First-principles data

Within hybrid DFT (HSE06), orthorhombic Ag2SiSe3 (space group Cmc21, no. 36) is found to have a m_e* of 0.16 m_0. monoclinic C24H16 (space group P21, no. 4) (at 8 gigapascals) was studied in HSE06+D3(BJ), where its m_e* equals 1.02 m_0.